First-principles data

According to HSE06 hybrid DFT, BaSrCa₂O₂Te₂ (No. 156) has a density ρ of 4.159 g/cm3, an avg. NN distance rNN of 2.480 angstrom, a unit cell dimension a of 4.422 angstrom, a c of 13.96 angstrom and a Te-site bond length averaged over the 3 nearest neighbours of 2.998 angstrom.

According to r²SCAN+D3(BJ), Se₂F (No. 12) has a density ρ of 5.200 g/cm3, an avg. NN distance rNN of 2.381 angstrom, a unit cell dimension a of 10.88 angstrom, a lattice parameter b of 3.404 angstrom, a β (conventional cell) of 128.7 ° and a F-site bond length averaged over the 2 nearest neighbours of 2.378 angstrom.

According to r2SCAN meta-GGA, CsN₂ (cesium nitride) (No. 139) has a density ρ of 3.447 g/cm3, an avg. NN distance rNN of 1.794 angstrom, a unit cell dimension a of 4.608 angstrom, a c of 7.300 angstrom and a N-site bond distance averaged over the first neighbor shell of 1.155 angstrom.

At the r2SCAN meta-GGA level, Cu₂Sb (copper antimonide) (No. 129) shows a density ρ of 8.527 g/cm3, an avg. NN distance rNN of 2.591 angstrom, a unit cell dimension a of 4.004 angstrom, a c of 6.046 angstrom and a Cu-site bond distance averaged over the first neighbor shell of 2.611 angstrom. In the lab, Cu2Sb (P4/nmm) shows a density of 8.42 g/cm³ (cuprostibite, calculated from cell, natural mineral, X-ray) and a = 3.99, c = 6.09 Å (Cu2Sb type).

According to r2SCAN meta-GGA, the V-Mo-Au compound V₂MoAu (No. 123) has a density ρ of 11.04 g/cm3, an avg. NN distance rNN of 2.646 angstrom, a unit cell dimension a of 3.143 angstrom, a c of 6.011 angstrom and a V-site bond length averaged over the 14 nearest neighbours of 2.862 angstrom.

At the r2SCAN meta-GGA level, BiTe (bismuth telluride) (No. 225) shows a density ρ of 8.260 g/cm3, an avg. NN distance rNN of 3.234 angstrom, a unit cell dimension a of 6.468 angstrom and a Bi-site bond length averaged over the 6 nearest neighbours of 3.234 angstrom. Experimentally, it has a = 6.47 Å (halite, 298 K). Experimentally, BiTe (tsumoite, hexagonal, P-3m1) has a density of 8.16 g/cm³.

At the r2SCAN meta-GGA level, the Y-Ti-Al compound YTiAl (No. 129) shows a density ρ of 3.984 g/cm3, an avg. NN distance rNN of 2.883 angstrom, a unit cell dimension a of 4.167 angstrom, a c of 7.862 angstrom and a Ti-site bond length averaged over the 8 nearest neighbours of 2.872 angstrom.

At the r2SCAN meta-GGA level, CaNiMnGe₂ (calcium nickel manganese germanide) (No. 119) shows a density ρ of 5.702 g/cm3, an avg. NN distance rNN of 2.578 angstrom, a unit cell dimension a of 4.082 angstrom, a c of 10.45 angstrom and a Ni-site bond length averaged over the 4 nearest neighbours of 2.433 angstrom.

At the r2SCAN meta-GGA level, Mg₂Pd₃Sb (magnesium palladium antimonide) (No. 164) shows a density ρ of 8.178 g/cm3, an avg. NN distance rNN of 2.746 angstrom, a unit cell dimension a of 4.544 angstrom, a c of 5.561 angstrom and a Sb-site bond length averaged over the 8 nearest neighbours of 2.786 angstrom.

According to HSE06 hybrid DFT, Mg3Zn2Te5 (I-4m2) has a density ρ of 4.392 g/cm3, an avg. NN distance rNN of 2.725 angstrom, a unit cell dimension a of 4.466 angstrom, a c of 31.91 angstrom and a Mg-site bond length averaged over the 4 nearest neighbours of 2.785 angstrom.

According to r2SCAN meta-GGA, Zr3AgZn2 (P4mm) has a density ρ of 7.413 g/cm3, an avg. NN distance rNN of 2.835 angstrom, a unit cell dimension a of 3.175 angstrom, a c of 11.39 angstrom and an Ag-site bond length averaged over the 14 nearest neighbours of 3.069 angstrom.

At the r2SCAN meta-GGA level, HfTi₂FeOs₂Al₆ (No. 44) shows a density ρ of 8.360 g/cm3, an avg. NN distance rNN of 2.597 angstrom, a unit cell dimension a of 4.333 angstrom, a lattice parameter b of 13.04 angstrom, a c of 6.132 angstrom and an average bond length from Os to its 14 closest atoms of 2.837 angstrom.

According to DFT (PBEsol), EuMoCoP₂ (europium molybdenum cobalt phosphide) (No. 119) has a density ρ of 7.620 g/cm3, an avg. NN distance rNN of 2.470 angstrom, a unit cell dimension a of 3.956 angstrom, a c of 10.27 angstrom and a Mo-site bond length averaged over the 4 nearest neighbours of 2.308 angstrom.

At the r2SCAN meta-GGA level, Cs₃BS₃ (No. 176) shows a density ρ of 2.310 g/cm3, an avg. NN distance rNN of 2.547 angstrom, a unit cell dimension a of 12.86 angstrom, a c of 5.076 angstrom and an average distance from S to the nearest atom of 1.839 angstrom.

According to r2SCAN meta-GGA, CuHg₂GaS₄ (copper mercury gallium sulfide) (No. 82) has a density ρ of 6.258 g/cm3, an avg. NN distance rNN of 2.363 angstrom, a unit cell dimension a of 5.663 angstrom, a c of 10.97 angstrom and a S-site bond length averaged over the 4 nearest neighbours of 2.434 angstrom.

At the r2SCAN meta-GGA level, the Pt-Au compound PtAu (No. 59) shows a density ρ of 19.91 g/cm3, an avg. NN distance rNN of 2.803 angstrom, a unit cell dimension a of 2.837 angstrom, a lattice parameter b of 4.025 angstrom, a c of 5.728 angstrom and a min. NN distance for Au of 2.803 angstrom.

According to HSE06 hybrid DFT, Na₂Ga₂OSe₃ (No. 5) has a density ρ of 4.030 g/cm3, an avg. NN distance rNN of 2.202 angstrom, a unit cell dimension a of 10.57 angstrom, a lattice parameter b of 6.370 angstrom, a c of 6.125 angstrom and a β (conventional cell) of 118.9 °.

At the r2SCAN meta-GGA level, MgSnF₆ (magnesium tin fluoride) (No. 148) shows a density ρ of 3.980 g/cm3, an avg. NN distance rNN of 1.971 angstrom, a c of 13.75 angstrom and a Mg-site bond length averaged over the 6 nearest neighbours of 1.980 angstrom. In experiments on it, a = 5.31, c = 13.58 Å (LiSbF6 type).

According to DFT (PBEsol), Sc3Pd2Mg3Si (P-62m) has a density ρ of 4.411 g/cm3, an avg. NN distance rNN of 2.744 angstrom, a unit cell dimension a of 7.361 angstrom, a c of 3.600 angstrom and a Mg-site bond length averaged over the 4 nearest neighbours of 2.696 angstrom.

According to HSE06 hybrid DFT, Ca₂InIO₆ (No. 146) has a density ρ of 4.486 g/cm3, an avg. NN distance rNN of 2.027 angstrom, a unit cell dimension a of 5.725 angstrom, a c of 16.35 angstrom and an In-site bond length averaged over the 3 nearest neighbours of 2.422 angstrom.

At the r2SCAN meta-GGA level, HfZrO4 (I41/a) shows a density ρ of 8.301 g/cm3, an avg. NN distance rNN of 2.052 angstrom, a unit cell dimension a of 5.066 angstrom, a c of 10.40 angstrom, an average bond length from Hf to its 4 closest atoms of 2.046 angstrom and an average bond length from Zr to its 4 closest atoms of 2.082 angstrom.

At the DFT (PBEsol) level, the Ca-Pd compound Ca₃Pd₂ (No. 71) shows a density ρ of 4.495 g/cm3, an avg. NN distance rNN of 2.883 angstrom, a unit cell dimension a of 4.390 angstrom, a lattice parameter b of 6.295 angstrom, a c of 8.905 angstrom and a Pd-site bond length averaged over the 9 nearest neighbours of 3.035 angstrom.

At the r2SCAN meta-GGA level, BaNi₂As₂ (barium nickel arsenide) (No. 164) shows a density ρ of 6.535 g/cm3, an avg. NN distance rNN of 2.470 angstrom, a unit cell dimension a of 3.969 angstrom, a c of 7.536 angstrom and a Ba-site bond length averaged over the 6 nearest neighbours of 3.262 angstrom.

At the r2SCAN meta-GGA level, K3P (P6/mmm) shows a density ρ of 1.308 g/cm3, an avg. NN distance rNN of 3.282 angstrom, a unit cell dimension a of 5.829 angstrom, a c of 6.397 angstrom and a K-site bond distance averaged over the first neighbor shell of 3.342 angstrom.